Computed values

* orthorhombic CaCoCO4 (Ccc2, orthorhombic): PBE+U energy of formation -2.19 eV per atom
* monoclinic Ta2FeNiS2 (Pm, monoclinic): GGA-PBEsol (remark: doubtful: it includes the strain energy of another functional's geometry) energy of formation -0.46 eV per atom